{"formula": "TiCO4", "sg": "P63mc", "xc": "LDA", "remark": "doubtful", "hole effective mass mh* harmonically averaged over directions [m_e]": 1.528}
{"formula": "K2HgTiTe4", "sg": "I-42m", "case": "(001) in-plane biaxial strain of -1.5%", "xc": "MACE-MPA-0+D3(BJ) (machine-learned potential)", "V/N [Å3/atom]": 32.0}